Simulation summary

Crystal; Space group; Case; Method; Remark; Result
TaN; P-6m2, No. 187; Mn substitutional on N; PBEsol on r²SCAN geometries; not checked against measurements; solution energy of Mn relative to bulk Mn and N2 7.97 eV
MoP; P-6m2, No. 187; Pt substitutional on Mo, chemical-potential range limited by precipitation of the pure elements or by vacancies forming spontaneously, without other compounds as competing phases; PBEsol on r²SCAN geometries; not checked against measurements; "heat of solution of bulk platinum at the Mo-rich limit 2.15 eV; heat of solution of bulk platinum at the P-rich limit 0.62 eV"
an extra Zn atom in amorphous W39Si23N38; -; relaxed from the largest voids, mean over sites; PBEsol on r²SCAN geometries; "not checked against measurements; a learned potential made the glass; an estimate, as the glass settled further at some sites; the glass settled further at some sites"; solution energy relative to bulk Zn 0.03 eV
single interstitial Pt atom in a-Ta75Si25; -; relaxed from the largest voids, site-averaged; RPBE on r²SCAN geometries; "not checked against measurements; a learned potential made the glass"; solution energy relative to bulk Pt -0.08 eV
ZrSi2; Cmcm; Au on Si's site, the lowest of the inequivalent sites, rich limits set by the pure elements or spontaneous vacancies, ignoring other compounds; r2SCAN; not checked against measurements; "heat of solution of bulk gold at the Zr-rich limit -0.98 eV; heat of solution of bulk gold at the Si-rich limit -0.19 eV"
Rh interstitial in hydrogenated amorphous silicon carbonitride (a-SiCN:H, 21 at.% H); -; charge state +1, E_F at midgap, averaged over the lowest-energy site of each cell; DD-PBE0 on r²SCAN geometries; "not checked against measurements; the glass is a bond-switching model; the guest binds to a flaw of the glass in some cells; the glass settled further in some cells"; incorporation energy relative to an isolated Rh atom -4.36 eV
an extra La atom in amorphous HfSiO4; -; charge +3, Fermi level at mid-gap, mean over cells' lowest sites; PBEsol on r²SCAN geometries; "not checked against measurements; a learned potential made the glass; the glass settled further in some cells"; "solution energy relative to bulk La -4.61 eV; incorporation energy relative to an isolated La atom -9.35 eV"
IrSi; Pnma, No. 62; Al in an interstitial position; PBEsol on r²SCAN geometries; not checked against measurements; solution energy of Al relative to bulk Al 1.49 eV
Nb; Im-3m, No. 229; Pd at a substitutional site; RPBE on r²SCAN geometries; not checked against measurements; solution energy of Pd relative to bulk Pd -0.81 eV
Ta5N6; P63/mcm; Ge on Ta's site, the lowest of the inequivalent sites; optB86b-vdW on r²SCAN geometries; not checked against measurements; solution energy of Ge relative to bulk Ge and bulk Ta 3.62 eV
amorphous SiO2 (OH/Si = 1/6, modeled as Si36O75H6); -; one Cl2 molecule, at the minimum-energy site of one simulation cell, centre 2.83 Å from the closest atom of the guest-free glass, closest contact Cl···O = 2.58 Å; r²SCAN on r²SCAN+rVV10 geometries; "not checked against measurements; the glass is a bond-switching model"; insertion energy (from the gas phase, negative when bound) -0.01 eV
V; Im-3m, No. 229; F bound to a monovacancy, F coordinated by 5 V, vacancy formation energy included, F from HF releasing H2; PBEsol on rescaled r²SCAN geometries; "not checked against measurements; run without spin, though r2SCAN would give the crystal moments"; "E_sol (no ZPE) 1.88 eV; solution energy E_sol with r²SCAN ZPE 1.83 eV"
single interstitial Pd atom in a-Ni55W45; -; relaxed from the largest voids, site-averaged; PBEsol on r²SCAN geometries; "not checked against measurements; a learned potential made the glass"; solution energy relative to bulk Pd -0.03 eV
extra yttrium atom in amorphous hydrogenated silicon carbide (a-SiC:H) with H content of 42%; -; net charge 0, mean of per-cell minimum-energy sites; r2SCAN; "not checked against measurements; the glass is a bond-switching model; charge or spin leaves the guest in some cells"; "solution energy relative to bulk Y 0.65 eV; incorporation energy relative to an isolated Y atom -3.46 eV"
RuTi; Pm-3m, No. 221; Pd substitutional on Ti, chemical-potential range limited by precipitation of the pure elements or by vacancies forming spontaneously, without other compounds as competing phases; RPBE on r²SCAN geometries; "not checked against measurements; may not be converged with the cell's size"; "heat of solution of bulk palladium at the Ru-rich limit 0.58 eV; heat of solution of bulk palladium at the Ti-rich limit 2.06 eV"
an extra Zn atom in amorphous MgSiO3; -; charge +1, Fermi level at mid-gap, mean over cells' lowest sites; HSE06 on r²SCAN geometries; "not checked against measurements; a learned potential made the glass"; incorporation energy relative to an isolated Zn atom -0.60 eV